Calculated properties

When FeNiB8 (space group #12) is calculated with PET-OMat-S (machine-learned potential), the lowest zone-centre optic mode frequency (negative when imaginary) is 132.9 cm^-1.
When hexagonal Li3P (space group P63/mmc) (+2% biaxial strain in the (0001) plane) is calculated with CHGNet 0.3.0 (machine-learned potential), the lowest zone-centre optic mode frequency (negative when imaginary) is 112.7 cm^-1.